Simulation summary

When interstitial Mn diffusion in Ge (path: the lowest for long-range travel, charge +2) is calculated with r2SCAN, the migration energy ΔEm is 0.50 eV. When the reaction Hf(NMe2)4 → C8H23HfN4* + H* (by C-H scission; Hf(NMe2)4 = tetrakis(dimethylamido)hafnium) at a full inhibitor layer of methoxytrimethylsilane (bound by SiMe3(OMe) → SiC4H11O* + ½ H2; 2.5 per nm²), less one molecule per cell, on Ru(0001) (clean surface) (10 Pa gas pressure, 1.57 nm² cell) is calculated with transition-state theory on rev-vdW-DF2//r2SCAN+rVV10 (remark: not checked against measurements; a higher saddle may lie on the way; an unconfirmed saddle; assumes that the H is carried off; no path to this product was searched; the inhibitors move aside, over an unknown barrier; with estimated vibrations), the log10(r_net / s⁻¹) per site at 150 °C, competing reactions neglected is 2.7, the log10(r_net / s⁻¹) per site at 250 °C, competing reactions neglected is 0.9 and the log10(r_net / s⁻¹) per site at 350 °C, competing reactions neglected is -0.3. When gaseous Ir(CO) (name: carbonyliridium) is calculated with ωB97X-D3(BJ), the distance between the iridium and carbon atoms is 1.776 Å. We ran ωB97M-V with measured sublimation enthalpies on the reaction 6 AlH3(N(CH3)3)(g) + RhF6(g) → Rh(s) + 6 AlF(g) + 6 N(CH3)3(g) + 9 H2(g) (remark: this method missed its lab check) and found that its reaction enthalpy ΔH at T = 298 K is -9.68 eV. When the bond scission of adsorbed CH2CHCHCH2 that gives CH2CHCCH2* and H* on molybdenum (110) is calculated with RPBE//rev-vdW-DF2, the activation energy (Ea) relative to the adsorbed reactant state is 0.38 eV and the apparent activation barrier, referenced to the gas-phase reactant is -1.11 eV. We ran r2SCAN with HSE06 band edges on K at the In position (K_{In}) in ordered In0.125Al0.875N (Cm, #8) (ordered alloy, Δμ_K = -1.32 eV and Δμ_In = 0 eV relative to the elemental phases) (remark: not converged with the cell's size; not checked against measurements) and found that its defect formation energy ΔHD,q (q = -2, EF = EV) is 11.69 eV. We ran r2SCAN with HSE06 band edges on the Co interstitial (Co_{i}) in cuprite Cu2O (remark: a lower state may be missing; a further charge may be stable) and found that its upper limit of the stable charge-state range is 1 e and its lowest stable net charge is 0.00 e. When the reaction RuO4 → RuO3* + O* at a full inhibitor layer of 1-hexyne (bound by BuCCH → C6H9* + ½ H2; 6.1 per nm²), less one molecule per cell, on Cu(111) (clean surface) (10 Pa gas pressure, 1.48 nm² cell) is calculated with transition-state theory on r2SCAN+rVV10 (remark: not checked against measurements; from a constrained structure, not a true saddle; with estimated vibrations), the kB T² d ln k/dT for the reaction from the adsorbed state at 250 °C is 0.37 eV, the lg(A/s⁻¹) for the forward reaction of the adsorbed reactant, T = 250 °C is 13.2, the log10 of the rate constant from the adsorbed state in s⁻¹ at 250 °C is 9.6, the log10 of the reverse rate constant in s⁻¹ at 250 °C is 12.4 and the lg(rf / s⁻¹) per site, reverse reaction excluded, T = 250 °C is 4.3.